Calculated properties

With GGA-PBE, we obtain for Li2TaNbO6 [R3] (+1.5% biaxial strain in the (0001) plane) an a-axis length of 5.329 Å, a lattice parameter c of 14.40 Å, a mass per unit volume of 5.399 g/cm3, a mean NN distance of 1.975 Å, a shortest bond length from Li to its first coordination sphere of 2.182 Å and a d_max from Li to its first coordination shell of 2.356 Å. Calculations on Ta2W2Mo [I4mm] with EAM (force field) yield an average volume per atom of 16.6 Å3/atom. Calculations on LiMg14BiO16 [P4/mmm, #123] (-2% (001) biaxial strain) with GGA-PBEsol yield an average volume per atom of 9.7 Å3/atom. Calculations on TiSi2O6 [C222, #21] (fixed SnSi2O6 cell) with GGA-PBE yield an electron band mass of 3.08 mₑ. Calculations on rhombohedral BiAlO3 (-1.2% strain applied along the [0001] axis) with vdW-DF2 yield a hole effective mass (harmonic mean over directions) of 1.397 mₑ. Calculations on PbZnSSe [Pmm2, #25] with GGA-PBE yield a mass per unit volume of 5.981 g/cm3, a mean NN distance of 2.596 Å, an a-axis length of 4.141 Å, a lattice parameter b of 5.559 Å, a lattice parameter c of 4.627 Å and a mean distance between the zinc site and the 6 closest atoms of 3.030 Å. Calculations on ordered CdS0.5Se0.5 [P3m1, #156] (-1.5% strain applied along the [0001] axis) with Stillinger-Weber (force field) (remark: without LO-TO splitting) yield an ω_max(Γ) of 366 cm-1. Calculations on hafnium silicate [Cmmm, #65] with r²SCAN yield a heat of formation of -3.13 eV per atom. Experimentally, HfSiO4 (hafnon (zircon structure), I41/amd) has a formation enthalpy of -2050.6 kJ/mol, or -3.5422 eV/atom (298 K, drop solution calorimetry).